Computed values

Q: What does DFT-r2SCAN give for V$_{4}$WCr$_{3}$ (Pmmm, No. 47)?
A: The plasma frequency ω$_{p}$ is 5.56 eV, the root-mean-square Fermi velocity is 4.20 ×10⁵ m/s, the ρ$_{0λ}$ product is 7.41 ×10⁻¹⁶ Ω m², the minimum plasma frequency is 4.64 eV, the Drude plasma energy (maximum over directions) is 6.52 eV and the ρ$_{0λ}$ along the best axis is 5.32 ×10⁻¹⁶ Ω m².

Task: estimate the DFT-r2SCAN result for Mg2CuIn3 (Cmcm).
Answer: plasma frequency ω$_{p}$ 6.57 eV, root-mean-square Fermi velocity 10.0 ×10⁵ m/s, ρ$_{0λ}$ product 12.6 ×10⁻¹⁶ Ω m², minimum plasma frequency 5.54 eV, Drude plasma energy (maximum over directions) 7.50 eV and ρ$_{0λ}$ along the best axis 10.4 ×10⁻¹⁶ Ω m²

Q: What does DFT-r2SCAN give for Sr$_{5}$Al$_{6}$ (P$\bar{6}$m2, No. 187)?
A: The plasma frequency ω$_{p}$ is 2.37 eV, the root-mean-square Fermi velocity is 3.27 ×10⁵ m/s, the ρ$_{0λ}$ product is 32.6 ×10⁻¹⁶ Ω m², the minimum plasma frequency is 2.31 eV, the Drude plasma energy (maximum over directions) is 2.48 eV and the ρ$_{0λ}$ along the best axis is 30.9 ×10⁻¹⁶ Ω m².

Q: What does DFT-r2SCAN give for Ce4Ga2O4S5 (P1)?
A: The plasma frequency ω$_{p}$ is 0.48 eV, the root-mean-square Fermi velocity is 0.46 ×10⁵ m/s, the ρ$_{0λ}$ product is 106 ×10⁻¹⁶ Ω m², the minimum plasma frequency is 0.33 eV, the Drude plasma energy (maximum over directions) is 0.57 eV and the ρ$_{0λ}$ along the best axis is 81.2 ×10⁻¹⁶ Ω m².

Task: estimate the r2SCAN+rVV10 result for Y$_{4}$SnTe$_{2}$Se (P2/m, No. 10).
Answer: plasma frequency ω$_{p}$ 3.58 eV, root-mean-square Fermi velocity 6.13 ×10⁵ m/s, ρ$_{0λ}$ product 24.9 ×10⁻¹⁶ Ω m², minimum plasma frequency 3.11 eV, Drude plasma energy (maximum over directions) 4.06 eV and ρ$_{0λ}$ along the best axis 20.6 ×10⁻¹⁶ Ω m²

Q: What does DFT-r2SCAN give for Ca$_{2}$LaAg$_{2}$Sn$_{2}$ (R$\bar{3}$m, No. 166)?
A: The plasma frequency ω$_{p}$ is 2.32 eV, the root-mean-square Fermi velocity is 3.91 ×10⁵ m/s, the ρ$_{0λ}$ product is 37.1 ×10⁻¹⁶ Ω m², the minimum plasma frequency is 2.15 eV, the Drude plasma energy (maximum over directions) is 2.63 eV and the ρ$_{0λ}$ along the best axis is 30.2 ×10⁻¹⁶ Ω m².

Task: estimate the DFT-r2SCAN result for La$_{4}$Au$_{9}$Al$_{13}$ (P$\bar{6}$m2, No. 187).
Answer: plasma frequency ω$_{p}$ 3.62 eV, root-mean-square Fermi velocity 5.22 ×10⁵ m/s, ρ$_{0λ}$ product 20.9 ×10⁻¹⁶ Ω m², minimum plasma frequency 2.65 eV, Drude plasma energy (maximum over directions) 5.03 eV and ρ$_{0λ}$ along the best axis 10.9 ×10⁻¹⁶ Ω m²

Q: What does DFT-r2SCAN give for GdMgGa (P$\bar{6}$2m, No. 189)?
A: The plasma frequency ω$_{p}$ is 1.04 eV, the root-mean-square Fermi velocity is 2.96 ×10⁵ m/s, the ρ$_{0λ}$ product is 143 ×10⁻¹⁶ Ω m², the minimum plasma frequency is 0.74 eV, the Drude plasma energy (maximum over directions) is 1.48 eV and the ρ$_{0λ}$ along the best axis is 81.3 ×10⁻¹⁶ Ω m².

Q: What does DFT-r2SCAN give for Nd$_{2}$Co$_{2}$Al (Immm, No. 71)?
A: The plasma frequency ω$_{p}$ is 3.31 eV, the root-mean-square Fermi velocity is 3.96 ×10⁵ m/s, the ρ$_{0λ}$ product is 19.4 ×10⁻¹⁶ Ω m², the minimum plasma frequency is 2.63 eV, the Drude plasma energy (maximum over directions) is 3.87 eV and the ρ$_{0λ}$ along the best axis is 14.3 ×10⁻¹⁶ Ω m².

Q: What does DFT-r2SCAN give for MgPd$_{2}$Ag (P4/mmm, No. 123)?
A: The plasma frequency ω$_{p}$ is 6.34 eV, the root-mean-square Fermi velocity is 9.96 ×10⁵ m/s, the ρ$_{0λ}$ product is 12.6 ×10⁻¹⁶ Ω m², the minimum plasma frequency is 6.04 eV, the Drude plasma energy (maximum over directions) is 6.91 eV and the ρ$_{0λ}$ along the best axis is 10.8 ×10⁻¹⁶ Ω m².

Task: estimate the DFT-r2SCAN result for Ba$_{3}$SrPt$_{8}$ (R3m, No. 160).
Answer: plasma frequency ω$_{p}$ 3.46 eV, root-mean-square Fermi velocity 4.20 ×10⁵ m/s, ρ$_{0λ}$ product 18.7 ×10⁻¹⁶ Ω m², minimum plasma frequency 3.39 eV, Drude plasma energy (maximum over directions) 3.58 eV and ρ$_{0λ}$ along the best axis 16.9 ×10⁻¹⁶ Ω m²

Q: What does DFT-r2SCAN give for Sr2NiScPO3 (P4/nmm)?
A: The plasma frequency ω$_{p}$ is 2.93 eV, the root-mean-square Fermi velocity is 5.40 ×10⁵ m/s, the ρ$_{0λ}$ product is 31.3 ×10⁻¹⁶ Ω m², the minimum plasma frequency is 0.04 eV, the Drude plasma energy (maximum over directions) is 3.59 eV and the ρ$_{0λ}$ along the best axis is 20.9 ×10⁻¹⁶ Ω m².

Task: estimate the DFT-r2SCAN result for HfZr$_{2}$Ir$_{2}$In$_{3}$ (Amm2, No. 38).
Answer: plasma frequency ω$_{p}$ 3.36 eV, root-mean-square Fermi velocity 5.09 ×10⁵ m/s, ρ$_{0λ}$ product 23.8 ×10⁻¹⁶ Ω m², minimum plasma frequency 2.13 eV, Drude plasma energy (maximum over directions) 4.94 eV and ρ$_{0λ}$ along the best axis 11.7 ×10⁻¹⁶ Ω m²

Q: What does DFT-r2SCAN give for ScPt$_{2}$Sn (Pmmn, No. 59)?
A: The plasma frequency ω$_{p}$ is 4.53 eV, the root-mean-square Fermi velocity is 5.35 ×10⁵ m/s, the ρ$_{0λ}$ product is 13.8 ×10⁻¹⁶ Ω m², the minimum plasma frequency is 3.25 eV, the Drude plasma energy (maximum over directions) is 5.25 eV and the ρ$_{0λ}$ along the best axis is 11.0 ×10⁻¹⁶ Ω m².

Task: estimate the DFT-r2SCAN result for Mn2Ni5Zn2 (C2/m).
Answer: plasma frequency ω$_{p}$ 2.77 eV, root-mean-square Fermi velocity 2.98 ×10⁵ m/s, ρ$_{0λ}$ product 20.8 ×10⁻¹⁶ Ω m², minimum plasma frequency 1.59 eV, Drude plasma energy (maximum over directions) 3.26 eV and ρ$_{0λ}$ along the best axis 14.7 ×10⁻¹⁶ Ω m²

Task: estimate the DFT-r2SCAN result for HfAl2 (I41/amd).
Answer: plasma frequency ω$_{p}$ 3.72 eV, root-mean-square Fermi velocity 6.39 ×10⁵ m/s, ρ$_{0λ}$ product 24.2 ×10⁻¹⁶ Ω m², minimum plasma frequency 3.12 eV, Drude plasma energy (maximum over directions) 3.98 eV and ρ$_{0λ}$ along the best axis 20.5 ×10⁻¹⁶ Ω m²

Task: estimate the DFT-r2SCAN result for SrLa$_{2}$Au$_{3}$ (P4/mmm, No. 123).
Answer: plasma frequency ω$_{p}$ 4.53 eV, root-mean-square Fermi velocity 5.38 ×10⁵ m/s, ρ$_{0λ}$ product 14.0 ×10⁻¹⁶ Ω m², minimum plasma frequency 3.79 eV, Drude plasma energy (maximum over directions) 4.86 eV and ρ$_{0λ}$ along the best axis 11.8 ×10⁻¹⁶ Ω m²

Task: estimate the r2SCAN+rVV10 result for CoIn6Bi2 (P-62m).
Answer: plasma frequency ω$_{p}$ 3.76 eV, root-mean-square Fermi velocity 5.16 ×10⁵ m/s, ρ$_{0λ}$ product 19.3 ×10⁻¹⁶ Ω m², minimum plasma frequency 3.53 eV, Drude plasma energy (maximum over directions) 4.18 eV and ρ$_{0λ}$ along the best axis 16.4 ×10⁻¹⁶ Ω m²